DFT (r2SCAN) gives an In atom (bonded to 5 O; 3.99 Å from the defect) at interstitial H (charge -1; as a hydroxyl; nearest metals Zn at 2.4 Å, Zn at 2.5 Å, Zn at 2.6 Å, In at 2.6 Å and Ga at 2.8 Å) in amorphous-phase InGaZnO4 (remark: not checked against measurements; a learned potential made the glass; it may ionize in a larger cell; metals trap two of the electrons, and in HSE06 such forms are almost never as stable as charge +1; without the cell's charged background, about 0.2 eV higher per unit of positive charge; with the core hole its sign may differ) an In 1s XPS binding energy shift (initial-state approximation) referenced to the mean of all In sites in the defect-free film of -0.15 eV and an initial-state In 1s core-level binding energy shift relative to the same atom in the defect-free structure of 0.08 eV.
DFT (r2SCAN) predicts that an In atom (with a share of the trapped electrons; neighbours O at 2.21, 2.27, 2.40 and 2.50 Å; nearest metal Zn at 2.63 Å; 2.54 Å from the defect) at interstitial H (charge -1; as a hydroxyl; nearest metals In at 2.5 Å, Zn at 2.7 Å, In at 2.7 Å, In at 2.8 Å and Zn at 3.1 Å) in amorphous indium gallium zinc oxide with an atomic ratio of In:Ga:Zn = 3:1:1 (remark: not checked against measurements; a learned potential made the glass; it may ionize in a larger cell; metals trap two of the electrons, and in HSE06 such forms are almost never as stable as charge +1; without the cell's charged background, about 0.2 eV higher per unit of positive charge; with the core hole its sign may differ) has an In 1s XPS binding energy shift (initial-state approximation) referenced to the mean of all In sites in the defect-free film of 0.52 eV and an initial-state In 1s core-level binding energy shift relative to the same atom in the defect-free structure of 0.44 eV.
DFT (r2SCAN) predicts that an In atom (bonded to 5 O; 2.94 Å from the defect) at an O vacancy holding two H (charge +2; as one H on metal and a hydroxyl; the missing O was bonded to 1 In, 1 Ga and 1 Zn; nearest metals Ga at 1.8 Å, Zn at 2.1 Å, In at 2.1 Å, Ga at 3.0 Å and Zn at 3.6 Å) in amorphous In-Ga-Zn oxide (In:Ga:Zn = 2:1:1) (remark: not checked against measurements; a learned potential made the glass; includes a lasting rearrangement of the glass; without the cell's charged background, about 0.2 eV higher per unit of positive charge; with the core hole its sign may differ) has an In 1s XPS binding energy shift (initial-state approximation) referenced to the mean of all In sites in the defect-free film of 0.02 eV and an initial-state In 1s core-level binding energy shift relative to the same atom in the defect-free structure of 0.19 eV.
DFT (r2SCAN) predicts that an In atom (bonded to 5 O; 3.17 Å from the defect) at interstitial H (charge -1; as a hydroxyl; nearest metals In at 2.5 Å, In at 2.5 Å, In at 2.6 Å, In at 2.8 Å and In at 2.8 Å) in amorphous In2O3 (remark: not checked against measurements; a learned potential made the glass; it may ionize in a larger cell; metals trap two of the electrons, and in HSE06 such forms are almost never as stable as charge +1; includes a lasting rearrangement of the glass; without the cell's charged background, about 0.2 eV higher per unit of positive charge; with the core hole its sign may differ) has an In 1s XPS binding energy shift (initial-state approximation) referenced to the mean of all In sites in the defect-free film of -0.07 eV and an initial-state In 1s core-level binding energy shift relative to the same atom in the defect-free structure of -0.21 eV.
DFT (r2SCAN) gives an In atom (bonded to 6 O; to 5 O without the defect; 2.61 Å from the defect) at an O vacancy (charge +2; the missing O was bonded to 2 In and 1 Ga; nearest metals In at 2.1 Å, Ga at 2.5 Å, In at 2.6 Å, In at 3.2 Å and In at 3.3 Å) in amorphous In-Ga mixed oxide with a molar In-to-Ga ratio of 1:1 (remark: not checked against measurements; a learned potential made the glass; includes a lasting rearrangement of the glass; without the cell's charged background, about 0.2 eV higher per unit of positive charge; with the core hole its sign may differ) an In 1s XPS binding energy shift (initial-state approximation) referenced to the mean of all In sites in the defect-free film of 0.06 eV and an initial-state In 1s core-level binding energy shift relative to the same atom in the defect-free structure of 0.02 eV.
DFT (r2SCAN) predicts that an In atom (bonded to 6 O; 3.16 Å from the defect) at interstitial H (charge -1; as H on metal; nearest metals Zn at 1.6 Å, In at 2.1 Å, Zn at 2.6 Å, Zn at 2.7 Å and Zn at 3.1 Å) in amorphous In-Ga-Zn oxide (In:Ga:Zn = 3:1:2) (remark: not checked against measurements; a learned potential made the glass; usually not the lowest form at this charge; without the cell's charged background, about 0.2 eV higher per unit of positive charge; with the core hole its sign may differ) has an In 1s XPS binding energy shift (initial-state approximation) referenced to the mean of all In sites in the defect-free film of -0.25 eV and an initial-state In 1s core-level binding energy shift relative to the same atom in the defect-free structure of 0.06 eV.
DFT (r2SCAN) gives an In atom (bonded to 5 O; 3.34 Å from the defect) at an O vacancy holding one H (charge -1; as H on metal; the missing O was bonded to 4 In; nearest metals In at 1.7 Å, In at 1.9 Å, In at 2.2 Å, In at 3.1 Å and In at 3.7 Å) in amorphous indium gallium zinc oxide with an atomic ratio of In:Ga:Zn = 10:1:1 (remark: not checked against measurements; a learned potential made the glass; it may ionize in a larger cell; metals trap two of the electrons, and in HSE06 such forms are almost never as stable as charge +1; without the cell's charged background, about 0.2 eV higher per unit of positive charge; with the core hole its sign may differ) an In 1s XPS binding energy shift (initial-state approximation) referenced to the mean of all In sites in the defect-free film of 0.48 eV and an initial-state In 1s core-level binding energy shift relative to the same atom in the defect-free structure of -0.01 eV.
DFT (r2SCAN) predicts that an In atom (bonded to 5 O; to 6 O without the defect; 3.38 Å from the defect) at interstitial H (charge -1; as a hydroxyl; nearest metals Zn at 2.4 Å, Zn at 2.5 Å, In at 2.5 Å, In at 2.9 Å and In at 3.3 Å) in amorphous indium gallium zinc oxide with an atomic ratio of In:Ga:Zn = 5:1:3 (remark: not checked against measurements; a learned potential made the glass; it may ionize in a larger cell; metals trap two of the electrons, and in HSE06 such forms are almost never as stable as charge +1; includes a lasting rearrangement of the glass; without the cell's charged background, about 0.2 eV higher per unit of positive charge; with the core hole its sign may differ) has an In 1s XPS binding energy shift (initial-state approximation) referenced to the mean of all In sites in the defect-free film of 0.11 eV and an initial-state In 1s core-level binding energy shift relative to the same atom in the defect-free structure of 0.37 eV.